First-principles data

A neutral Zn-on-Au antisite (4-fold site) in La2RhAu3Zn4 (space group P-4m2) (30-atom cell) was studied in r2SCAN, where its density of states within about 0.4 eV of the Fermi level equals 0.575 states/eV per atom.

Within HSE12, a neutral Zr-site vacancy in GaPdRuZr (space group I4̄m2) (32-atom supercell) is found to have a density of states within about 0.4 eV of the Fermi level of 0.304 states/eV per atom.

Within rev-vdW-DF2, a neutral Ti antisite on the Ta site (next to 1 Ti and 7 W) in Ta₆TiW₅ (space group Immm) (24-atom supercell) is found to have a density of states within about 0.4 eV of the Fermi level of 0.979 states/eV per atom.

A neutral Hf-site vacancy (site 2 of 2) in CaHf₄S₈ (space group R3̄m) (26-atom supercell) was studied in HISS, where its density of states within about 0.4 eV of the Fermi level equals 0.294 states/eV per atom.

Within vdW-DF-C09, neutral H at an interstitial site in AlCr₃FeMgO₈ (space group R3m) (28-atom supercell) (remark: not the ground state) is found to have a density of states within about 0.4 eV of the Fermi level of 0.233 states/eV per atom, a spin polarisation near the Fermi level of -98.23 %, a net spin moment of the cell of 25 μB and a largest spin moment on one atom of 3.449 μB.

A Br atom occupying a Te lattice site in Ag₂GeHgS₂Te₂ (space group Fmm2) (1 of 8 replaced) was studied in PBEsol, where its density of states within about 0.4 eV of the Fermi level equals 0.172 states/eV per atom.

BaCu₂Rh (space group R3m) was studied in vdW-DF-cx, where its density of states within about 0.4 eV of the Fermi level equals 0.570 states/eV per atom.

Within TM, Bi substituting for Mg in Mg2Sc3MnS8 (space group R-3m) (1 in 4) is found to have a density of states within about 0.4 eV of the Fermi level of 0.135 states/eV per atom, a spin polarisation near the Fermi level of 97.96 %, a net spin moment of the cell of 8.998 μB and a largest spin moment on one atom of 4.206 μB.

A neutral Sn antisite on the Ta site (site 2 of 2) in SnTa₃ (space group P4/mmm) (32-atom supercell) was studied in rVV10, where its density of states within about 0.4 eV of the Fermi level equals 0.647 states/eV per atom.

Neutral Ar at an interstitial site in skutterudite P₃Rh (32-atom supercell) was studied in r2SCAN, where its density of states within about 0.4 eV of the Fermi level equals 0.117 states/eV per atom.

A neutral Sb-site vacancy (site 1 of 2) in PSSb₂Sc₄ (space group P2/m) (32-atom supercell) was studied in r2SCAN, where its density of states within about 0.4 eV of the Fermi level equals 0.406 states/eV per atom.

A neutral Pt antisite on the Al site (next to 1 Cu and 3 Pt) in Al₄CuPt (space group C2/m) (36-atom supercell) was studied in mBEEF, where its density of states within about 0.4 eV of the Fermi level equals 0.346 states/eV per atom.

Hf substituting for Nb (8-fold site) in TaNb6Ru7 (space group P-1) (1 in 12) was studied in HSE06, where its density of states within about 0.4 eV of the Fermi level equals 0.263 states/eV per atom.

Within r2SCAN+rVV10, a neutral Nb-site vacancy (next to 1 Ir, 12 Mn and 3 Nb) in IrMn₈Nb₃ (space group P3m1) (36-atom supercell) is found to have a density of states within about 0.4 eV of the Fermi level of 1.130 states/eV per atom.

Within PBEsol, Ag₄Ga₅Zn₂ (space group C2/m) is found to have a density of states within about 0.4 eV of the Fermi level of 0.308 states/eV per atom.

Within HSE06, IrPtSi₄ (space group Fddd) is found to have a density of states within about 0.4 eV of the Fermi level of 0.173 states/eV per atom.

Within LDA+U, an O atom occupying a N lattice site (site 1 of 3) in N₆VW₅ (space group P6̄m2) (1 of 24 replaced) is found to have a density of states within about 0.4 eV of the Fermi level of 0.472 states/eV per atom.

Within HSE06, a neutral Sr-site vacancy in Ni₂Sb₂Sr (space group P4/nmm) (30-atom supercell) is found to have a density of states within about 0.4 eV of the Fermi level of 0.447 states/eV per atom.

A neutral Ta-site vacancy in PtTa₃ (space group Pm3̄n) (32-atom supercell) was studied in r2SCAN, where its density of states within about 0.4 eV of the Fermi level equals 0.785 states/eV per atom.

A neutral Ti-site vacancy (site 3 of 4) in HfN₆Ti₄Zr (space group P3m1) (48-atom supercell) was studied in PBEsol, where its density of states within about 0.4 eV of the Fermi level equals 0.354 states/eV per atom.

Pd substituting for Ir in B2 IrAl (space group Pm-3m) (1 in 16) was studied in PBEsol, where its density of states within about 0.4 eV of the Fermi level equals 0.351 states/eV per atom.

Fe₂La (space group Fd3̄m) was studied in HSEsol, where its density of states within about 0.4 eV of the Fermi level equals 0.667 states/eV per atom, its spin polarisation near the Fermi level equals -25.22 % and its largest spin moment on one atom equals 2.910 μB.

Au₁₉Cu₁₄Pt₂ (space group P1) (near pair) was studied in r2SCAN+SOC, where its density of states within about 0.4 eV of the Fermi level equals 0.309 states/eV per atom.

Within r2SCAN, a neutral Mo-on-Cr antisite in Mo7Cr (space group R-3m) (32-atom cell) is found to have a density of states within about 0.4 eV of the Fermi level of 0.646 states/eV per atom.

Within r2SCAN, Al₂CuTi₃ (space group P2/m) is found to have a density of states within about 0.4 eV of the Fermi level of 0.907 states/eV per atom.

Within BEEF-vdW, HfTe₃ (space group P2₁/m) is found to have a density of states within about 0.4 eV of the Fermi level of 0.334 states/eV per atom.

Within r2SCAN, Ba₄La₃Te₈Y (space group R3̄m) is found to have a density of states within about 0.4 eV of the Fermi level of 0.526 states/eV per atom.

TaW3SSe7 (space group Cm) was studied in EV93, where its density of states within about 0.4 eV of the Fermi level equals 0.261 states/eV per atom.

Within HSE06, a neutral Mo-on-Ta antisite (site 2 of 3) in Hf2Ta3Mo3C8 (space group P1) (32-atom cell) (remark: doubtful: the cells may differ in a second way, such as a distortion that only some of them made, so their differences needn't come from the stated change) is found to have a density of states within about 0.4 eV of the Fermi level of 0.213 states/eV per atom.

Within HSE06, a neutral Pd antisite on the Te site (4-fold site) in Pd₃Te₈ (space group R3̄) (33-atom supercell) is found to have a density of states within about 0.4 eV of the Fermi level of 0.444 states/eV per atom.

Ni2Co5CuAl8 (space group Amm2) was studied in BEEF-vdW, where its density of states within about 0.4 eV of the Fermi level equals 0.495 states/eV per atom, its spin polarisation near the Fermi level equals 6.19 % and its largest spin moment on one atom equals 0.515 μB.

orthorhombic CaO₃V (space group Pnma) was studied in r2SCAN, where its density of states within about 0.4 eV of the Fermi level equals 0.399 states/eV per atom.